Calculated properties

KLaTi2O6 (C2/m) was studied in DFT-r2SCAN, where its lowest optical-branch frequency at the BZ center (negative for an imaginary mode) equals 36.44 cm-1, its mean electronic dielectric constant ε_∞ equals 3.490 and its directionally averaged long-wavelength refractive index equals 1.868.
lanthanum scandium nitride (LaSc3N4) (P-6m2, hexagonal) (in the unit cell of YSc3N4) was studied in DFT-HSE06, where its calculated VBM–CBM gap equals 0.00 eV.
Within PET-OMAD-S (machine-learned potential), hafnium tin antimonide (Hf2SnSb3) (P-4m2, tetragonal) (biaxial ε_∥ = +0.75%, (100) plane) is found to have a ΔE vs. the undeformed cell of 1.146 meV/atom and an avg. in-plane stress (+ = tension) of 1.050 GPa.
the Mo-Pt compound MoPt (P4/mmm, tetragonal) was studied in DFT-HSE06 (remark: without LO-TO splitting), where its maximum zone-center phonon frequency (no LO-TO splitting) equals 192 cm-1.